Calculated properties

When Ge5Te6 (space group Pm) (temperature: 300) is calculated with Boltzmann equation in r2SCAN+rVV10 (remark: without scattering by electrons; metallic, and in good metals electrons carry most of the heat; the lattice part leaves out scattering by electrons, so may be too high), the κl,avg (300 K, phonon BTE, r2SCAN) is 1.16 W/m-K, the minimum over directions of the lattice thermal conductivity (LTC) at 300 K using r²SCAN with a dispersion correction is 0.352 W/m-K and the highest-to-lowest directional ratio of lattice thermal conductivity κl at 300 K obtained by solving the BTE with r2SCAN force constants is 5.28.
When BaBS3 (space group P21/c) (temperature: 300) is calculated with Boltzmann equation in r2SCAN, the κl,avg (300 K, phonon BTE, r2SCAN) is 0.99 W/m-K, the smallest principal value of the lattice thermal conductivity tensor at 300 K calculated with the r²SCAN functional is 0.53 W/m-K, the κL,max/κL,min (r2SCAN, 300 K) is 3.06, the mean relative phonon linewidth at 300 K (r2SCAN) is 3.9 % and the coherence fraction κC/(κP + κC) at 300 K from r2SCAN BTE calculations is 17.50 %.
When Ni2SbTe (space group P-6m2) (temperature: 300) is calculated with Boltzmann equation in r2SCAN (remark: without scattering by electrons; metallic, and in good metals electrons carry most of the heat; the lattice part leaves out scattering by electrons, so may be too high), the κl,avg (300 K, phonon BTE, r2SCAN) is 3.55 W/m-K, the lowest directional κL at 300 K (r2SCAN, phonon BTE) is 3.40 W/m-K and the highest-to-lowest directional ratio of lattice thermal conductivity κl at 300 K obtained by solving the BTE with r2SCAN force constants is 1.07.
When ordered inverse spinel zinc orthostannate (space group P4122) (temperature: 300) is calculated with Boltzmann equation in r2SCAN+rVV10, the κl,avg (300 K, phonon BTE, r2SCAN) is 10.34 W/m-K, the lowest directional κL at 300 K (r2SCAN, phonon BTE) is 10.29 W/m-K, the highest-to-lowest directional ratio of lattice thermal conductivity κl at 300 K obtained by solving the BTE with r2SCAN force constants is 1.01, the mean relative spectral width of the phonon modes at 300 K from Boltzmann transport theory at the r²SCAN level is 2.07 % and the coherence fraction κC/(κP + κC) at 300 K from r2SCAN BTE calculations is 4.79 %.
When CuHg2AlTe4 (space group I-42m) (temperature: 300, grain: 20) is calculated with Boltzmann equation in r2SCAN, the κl,avg (300 K, phonon BTE, r2SCAN) is 1.52 W/m-K, the lowest directional κL at 300 K (r2SCAN, phonon BTE) is 1.04 W/m-K, the highest-to-lowest directional ratio of lattice thermal conductivity κl at 300 K obtained by solving the BTE with r2SCAN force constants is 1.69, the mean relative spectral width of the phonon modes at 300 K from Boltzmann transport theory at the r²SCAN level is 4.03 %, the coherence fraction κC/(κP + κC) at 300 K from r2SCAN BTE calculations is 5.42 % and the direction-averaged κL (r2SCAN, 300 K, 20 nm grains) is 0.671 W/m-K.
When Zn2GeS4 (space group I-4) (temperature: 300) is calculated with Boltzmann equation in r2SCAN, the κl,avg (300 K, phonon BTE, r2SCAN) is 11.05 W/m-K, the lowest directional κL at 300 K (r2SCAN, phonon BTE) is 10.38 W/m-K, the highest-to-lowest directional ratio of lattice thermal conductivity κl at 300 K obtained by solving the BTE with r2SCAN force constants is 1.10, the mean relative spectral width of the phonon modes at 300 K from Boltzmann transport theory at the r²SCAN level is 0.95 % and the coherence fraction κC/(κP + κC) at 300 K from r2SCAN BTE calculations is 0.65 %.
We ran Boltzmann equation in r2SCAN on Ag2MgSiTe4 (space group I-4) (temperature: 300) and found that its κl,avg (300 K, phonon BTE, r2SCAN) is 1.01 W/m-K, its lowest directional κL at 300 K (r2SCAN, phonon BTE) is 1.00 W/m-K, its highest-to-lowest directional ratio of lattice thermal conductivity κl at 300 K obtained by solving the BTE with r2SCAN force constants is 1.01, its mean relative spectral width of the phonon modes at 300 K from Boltzmann transport theory at the r²SCAN level is 4.01 % and its coherence fraction κC/(κP + κC) at 300 K from r2SCAN BTE calculations is 8.52 %.
When AgCuAl2S4 (space group I-4) (temperature: 300) is calculated with Boltzmann equation in r2SCAN+rVV10, the κl,avg (300 K, phonon BTE, r2SCAN) is 2.08 W/m-K, the minimum over directions of the lattice thermal conductivity (LTC) at 300 K using r²SCAN with a dispersion correction is 1.89 W/m-K, the κ_lat anisotropy (most conductive over least conductive direction) at T = 300 K in r2SCAN with a dispersion correction is 1.15, the mean phonon Γ/ω (r2SCAN+vdW, 300 K) is 3.1 % and the coherence fraction κC/(κP + κC) at 300 K from r2SCAN BTE calculations is 6.65 %.
When MgInGaTe4 (space group I-4) (temperature: 300) is calculated with Boltzmann equation in r2SCAN, the κl,avg (300 K, phonon BTE, r2SCAN) is 4.79 W/m-K, the smallest principal value of the lattice thermal conductivity tensor at 300 K calculated with the r²SCAN functional is 3.14 W/m-K, the κL,max/κL,min (r2SCAN, 300 K) is 1.79, the mean relative phonon linewidth at 300 K (r2SCAN) is 0.9 % and the coherence fraction κC/(κP + κC) at 300 K from r2SCAN BTE calculations is 1.00 %.
We ran Boltzmann equation in r2SCAN on Bi2FeO6 (space group P-1) (temperature: 300) (remark: without scattering by spins) and found that its κl,avg (300 K, phonon BTE, r2SCAN) is 1.75 W/m-K, its smallest principal value of the lattice thermal conductivity tensor at 300 K calculated with the r²SCAN functional is 1.44 W/m-K and its κL,max/κL,min (r2SCAN, 300 K) is 1.41.
We ran Boltzmann equation in r2SCAN+rVV10 on ordered Mg0.2Zn0.8S (space group I-4) (temperature: 300) and found that its κl,avg (300 K, phonon BTE, r2SCAN) is 21.16 W/m-K, its lowest directional κL at 300 K (r2SCAN, phonon BTE) is 20.21 W/m-K, its highest-to-lowest directional ratio of lattice thermal conductivity κl at 300 K obtained by solving the BTE with r2SCAN force constants is 1.07, its mean relative spectral width of the phonon modes at 300 K from Boltzmann transport theory at the r²SCAN level is 1.46 % and its coherence fraction κC/(κP + κC) at 300 K from r2SCAN BTE calculations is 0.78 %.
When CuInSiTe4 (space group I-4) (temperature: 300) is calculated with Boltzmann equation in r2SCAN+rVV10, the κl,avg (300 K, phonon BTE, r2SCAN) is 3.98 W/m-K, the lowest directional κL at 300 K (r2SCAN, phonon BTE) is 2.84 W/m-K, the highest-to-lowest directional ratio of lattice thermal conductivity κl at 300 K obtained by solving the BTE with r2SCAN force constants is 1.61 and the mean phonon Γ/ω (r2SCAN+vdW, 300 K) is 1.3 %.
We ran Boltzmann equation in r2SCAN on Ag2MgGeO4 (space group Pc) (temperature: 300) and found that its κl,avg (300 K, phonon BTE, r2SCAN) is 0.75 W/m-K, its lowest directional κL at 300 K (r2SCAN, phonon BTE) is 0.67 W/m-K, its highest-to-lowest directional ratio of lattice thermal conductivity κl at 300 K obtained by solving the BTE with r2SCAN force constants is 1.20, its mean relative spectral width of the phonon modes at 300 K from Boltzmann transport theory at the r²SCAN level is 7.76 % and its coherence fraction κC/(κP + κC) at 300 K from r2SCAN BTE calculations is 49.85 %.
When Mg4TiN4 (space group Cmcm) (temperature: 300) is calculated with Boltzmann equation in r2SCAN, the κl,avg (300 K, phonon BTE, r2SCAN) is 13.63 W/m-K, the lowest directional κL at 300 K (r2SCAN, phonon BTE) is 11.91 W/m-K, the highest-to-lowest directional ratio of lattice thermal conductivity κl at 300 K obtained by solving the BTE with r2SCAN force constants is 1.30, the mean relative spectral width of the phonon modes at 300 K from Boltzmann transport theory at the r²SCAN level is 1.59 % and the coherence fraction κC/(κP + κC) at 300 K from r2SCAN BTE calculations is 4.50 %.
We ran Boltzmann equation in r2SCAN on La3BiO6 (space group P21/c) (temperature: 300) and found that its κl,avg (300 K, phonon BTE, r2SCAN) is 1.64 W/m-K, its smallest principal value of the lattice thermal conductivity tensor at 300 K calculated with the r²SCAN functional is 1.49 W/m-K, its κL,max/κL,min (r2SCAN, 300 K) is 1.15, its mean relative phonon linewidth at 300 K (r2SCAN) is 5.3 % and its coherence fraction κC/(κP + κC) at 300 K from r2SCAN BTE calculations is 34.86 %.
When Al5Sb3Te3 (space group Cm) (temperature: 300) is calculated with Boltzmann equation in r2SCAN, the κl,avg (300 K, phonon BTE, r2SCAN) is 10.21 W/m-K, the lowest directional κL at 300 K (r2SCAN, phonon BTE) is 9.20 W/m-K, the highest-to-lowest directional ratio of lattice thermal conductivity κl at 300 K obtained by solving the BTE with r2SCAN force constants is 1.24, the mean relative phonon linewidth at 300 K (r2SCAN) is 0.4 % and the off-diagonal share of κ_lat at 300 K with the r2SCAN meta-GGA is 0.67 %.